## the gas-phase dissociation CrO2(OEt)2⁺ → CrO2(OEt)⁺ + OEt
ωB97M-V//ωB97X-D3(BJ) results
remark: not checked against measurements; the double hybrid and the other functionals disagree; a structure keeps a stray imaginary mode; the ion is at best metastable
dissociation energy at 0 K: 2.86 eV

## gas-phase dissociation PtCl2(PMe3)⁺ → PtCl(PMe3)⁺ + Cl
ωB97M-V//ωB97X-D3(BJ) results
remark: not checked against measurements
dissociation energy at 0 K: 2.83 eV